Computed values

1. ordered Pb2ZnSe0.5Te2.5 in Pm, #6, under biaxial strain of -0.8% in the (010) plane: GGA-PBE (remark: doubtful) effective mass of electrons 0.39 mₑ